{"compound": "In2Ga2AsP3", "space_group": "Pm, #6", "method": "PET-OMat-S (machine-learned potential)", "formation energy [eV/atom]": -0.30}